DFT results

1. SiO2 on Si(001), Si atom (bonded to 1 H at 1.46 Å and 3 O at 1.62 to 1.64 Å; 3.1 Å into the amorphous SiO2 from the interface) in a stack: HSE06 ΔSCF (remark: atoms' shifts narrowly missed their lab check; one small model of the interface; the frozen core made Si's shifts 12% too large in test molecules; includes this model's interface dipole) silicon 2p binding energy minus its average over the interior of the Si layer 3.31 eV